compound	system	functional	remark	result
cleavage of the Si-O bond in Si(CH<sub>2</sub>CH<sub>2</sub>CF<sub>3</sub>)(OH)<sub>2</sub>-OSiH<sub>3</sub> by aqueous HF<sub>2</sub>⁻, a cluster model for low-k dielectrics and silane monolayers	microsolvated by 3 extra waters, 1 mol/L etchant, associative route	LC-ωPBE-D3(BJ)/SMD//B3LYP-D4	this method missed its lab check; the change with temperature is unreliable	log10 of the Eyring rate per bond in s⁻¹ (80 °C, 1 mol/L of etchant) 2.2
O dangling bond (backed by three Hf) with added H near the interface of amorphous HfO2 on monolayer MoS2	depth in a-HfO<sub>2</sub> = 1.5 Å, relative to interface 2	HSE06+D3(BJ)	one site in one model; a lower structure may be missing; not checked against measurements	passivation reaction energy (negative if exothermic) exchanging atoms with H2 molecules (Fermi level at mid-gap of monolayer MoS2) -2.04 eV